DFT results

Compound  Space group  Functional  BR (300 K, PBEsol) [GPa]
Ba2LaIn4B4N4  P-6m2, hexagonal  PBEsol, Reuss's bound at 300 K  40.4